DFT results

## polar o-ZrO2 with 6.25% of the cations replaced by Al and 1.56% of the O sites left vacant as compensation, (111) film at 0% biaxial strain, one quasi-random Zr30Al2O63 cell, uniform polarization reversal with oxygen crossing the cation planes, through Pbcm
HSE06 on r2SCAN+rVV10 geometries results
remark: not checked against measurements
ferroelectric switching barrier: 161.9 meV per formula unit

## gaseous Ta(O)Me3, name: trimethyloxotantalum
CCSD(T)//ωB97X-D3(BJ) results
remark: not checked against measurements
vertical ionisation energy (VIE): 10.25 eV
adiabatic IP: 9.53 eV
adiabatic electron affinity (EA_a): 0.25 eV
vertical detachment energy (VDE) of the anion: 0.81 eV

## Sr2GeN2 (Cmce), r2SCAN structure, axes a < b < c
r2SCAN + spin-orbit coupling + Boltzmann transport with a constant relaxation time results
remark: the same calculation in r2SCAN missed its lab check on Hall coefficients for a constant mean free path; its Fermi surface is small, so slight doping could change this greatly; the mean Hall coefficient's sign depends on the scattering that is assumed; so anisotropic that a polycrystal's value can lie far from the mean
295 K ordinary Hall coeff. (low field, B along a, − for electrons, + for holes): 269 ×10⁻¹⁰ m³/C
ordinary low-field Hall coefficient R_H for B ∥ b at 295 K (negative for electrons): 32.5 ×10⁻¹⁰ m³/C
weak-field ordinary Hall constant at 295 K for a c-axis field (positive if hole-like): -131 ×10⁻¹⁰ m³/C
ordinary ⟨R_H⟩ (295 K, B → 0, orientation average): 56.8 ×10⁻¹⁰ m³/C

## clean Si(001)-2×1 with −1.5% in-plane biaxial strain, reaction SiH2Cl2(g) → SiH2Cl* + Cl* (dissociative adsorption; the two halves go to the two atoms of one dimer) at whichever two nearby dimer atoms give the lowest path (bare Si and bare Si), 2.29 nm² cell
r2SCAN+rVV10 results
remark: not checked against measurements
binding energy before reaction (negative if bound): -0.46 eV
reaction energy relative to the separated reactants: -2.30 eV

## formation of MoH(O)(SiH3O)Br2 from MoO2Br2 and SiH4 via gas-phase addition
ωB97X-D3(BJ) results
entropy of the singlet transition state relative to the separated reactants at 298 K and 1 bar: -141.7 J/(mol K)
zero-point vibrational energy contribution to the enthalpy of activation from separated reactants along the singlet path: 7.0 kJ/mol

## amorphous InGaZnO4 (cooled at 270 K/ps), O atom (bonded to 1 In, 1 Ga and 2 Zn; to 1 In, 1 Ga and 1 Zn without the defect; 3.51 Å from the defect) at an O vacancy (charge +2; the missing O was bonded to 1 In, 1 Ga and 1 Zn; nearest metals In at 1.9 Å, Zn at 2.0 Å, Ga at 2.5 Å, Ga at 3.1 Å and Ga at 3.3 Å)
r²SCAN results
remark: such values missed their lab check; a learned potential made the glass
electric quadrupole coupling constant C_Q of the O-17 nucleus: -3.43 MHz
asymmetry η_Q of the quadrupole coupling tensor: 0.72

## a-InGaZnO (In:Ga:Zn = 1:3:2), O atom (neighbours Ga at 1.90 Å (which has 5 O), Ga at 1.94 Å (4 O), Zn at 2.18 Å (4 O), In at 2.25 Å (5 O); 1.91 Å from the defect) at an O vacancy (charge +2; the missing O was bonded to 3 Ga; nearest metals Ga at 1.9 Å, Ga at 1.9 Å, Ga at 2.4 Å, Zn at 2.7 Å and Zn at 3.1 Å), 1 eV broadening, energy scale calibrated to ZnO's measured peak
LAK with a full core hole on r2SCAN geometries results
remark: such values missed their lab check; a learned potential made the glass
X-ray absorption onset E_onset at the O K edge (0.25 Mb criterion): 531.88 eV
intensity-weighted mean energy of the O K-edge absorption (528–548 eV): 538.71 eV
O K-edge XAS peak position (1st of 3 peaks): 534.8 eV
E_peak (O K-edge XAS, 2nd of 3 peaks): 537.6 eV
O K-edge absorption peak energy (3rd of 3 peaks): 546.9 eV

## HfO2 (Pca21), interstitial C, in the lowest form on its migration path
GGA-PBEsol results
remark: a rival form or path lies close; not checked against measurements
relaxation volume for q = +4, E_F at the VBM: 12.4 Å³
relaxation volume in charge state +4 with the Fermi level at the conduction band minimum: 19.7 Å³